[r²SCAN] hexagonal TiPdAl (space group P6_3/mmc), neutral antisite titanium on the palladium sublattice, 36-atom supercell, referenced to the pure elements: formation energy E_f = 1.20 eV
[vdW-DF2] CaZrN2 (space group R-3m), neutral H interstitial, 28-atom cell, from the pure elements (remark: doubtful: it includes the strain energy of another functional's geometry): formation energy E_f = 1.15 eV
[BLYP] trigonal CaMgGe (space group P31m), neutral magnesium monovacancy, 27-atom supercell, referenced to the pure elements (remark: doubtful: it includes the strain energy of another functional's geometry): formation energy E_f = 1.24 eV
[PBEsol] monoclinic Al6P3As2Sb (space group Cm), neutral antisite arsenic on the phosphorus sublattice (site 2 of 3), 72-atom supercell, referenced to the pure elements: formation energy E_f = 0.20 eV
[PBEsol] ferroelectric RDP (RbH2PO4), neutral rubidium monovacancy, 32-atom supercell, referenced to the pure elements: formation energy E_f = 5.46 eV
[N12] triclinic CsMnTe2 (space group P-1), neutral tellurium monovacancy (3-fold site), 32-atom supercell, referenced to the pure elements (remark: doubtful: it includes the strain energy of another functional's geometry): formation energy E_f = 1.50 eV
[HSE06] monoclinic HfSn3O8 (space group P2), neutral hydrogen interstitial defect, 24-atom supercell, referenced to the pure elements (remark: doubtful: it includes the strain energy of another functional's geometry): formation energy E_f = 1.75 eV
[r2SCAN+SOC] rhombohedral KBiSSe (space group R3m), neutral antisite selenium on the sulfur sublattice, 28-atom supercell, referenced to the pure elements (remark: doubtful: it includes the strain energy of another functional's geometry): formation energy E_f = 0.07 eV
[HSE06] tetragonal YNb2Ru3 (space group P4/mmm), neutral antisite ruthenium on the niobium sublattice, 24-atom supercell, referenced to the pure elements (remark: doubtful: it includes the strain energy of another functional's geometry): formation energy E_f = 2.30 eV
[r²SCAN] CdSnAs2 (space group P-4m2), neutral As-on-Sn antisite, 32-atom cell, from the pure elements (remark: doubtful): formation energy E_f = 1.12 eV
[r²SCAN] orthorhombic Rb2H2SeO2Cl4 (space group Cmc2_1), neutral lithium interstitial defect, 44-atom supercell, referenced to the pure elements: formation energy E_f = -1.88 eV
[HSE06+D3(BJ)] TiSn3S6Te2 (space group P3m1), neutral S vacancy (site 5 of 6), 36-atom cell, from the pure elements (remark: doubtful: it includes the strain energy of another functional's geometry): formation energy E_f = 1.98 eV